Mo<sub>3</sub>Se<sub>4</sub>S<sub>2</sub>, 2D form
functional: GGA-PBEsol
remark: doubtful: it includes the strain energy of another functional's geometry
energy of mixing from MoSe2 and MoS2 as such sheets: -3.301 meV/atom

molybdenum sulfide selenide (MoSeS), 2D form
functional: Stillinger-Weber (force field)
remark: doubtful: the cell and its end members may not have kept one structure
energy of mixing from MoSe2 and MoS2 as such sheets: 13.62 meV/atom

Mo<sub>3</sub>Se<sub>2</sub>S<sub>4</sub>, 2D form
functional: r²SCAN+rVV10
remark: doubtful: the cell and its end members may not have kept one structure
energy of mixing from MoSe2 and MoS2 as such sheets: -2.062 meV/atom

Mo<sub>3</sub>SeS<sub>5</sub>, 2D form
functional: AM05
remark: doubtful: it includes the strain energy of another functional's geometry
energy of mixing from MoSe2 and MoS2 as such sheets: -0.070 meV/atom

Mo3Se5S, sheet
functional: GGA-PBE
remark: doubtful: the cell and its end members may not have kept one structure
energy of mixing from MoSe2 and MoS2 as such sheets: 0.033 meV/atom